Task: estimate the PBE result for hexagonal NaKO (space group #189).
Answer: net spin moment 0.00 μ_B/atom

Task: estimate the r²SCAN+U+rVV10 result for triclinic Mn(OH)3 (manganic hydroxide) (space group #1).
Answer: net spin moment 0.57 μ_B/atom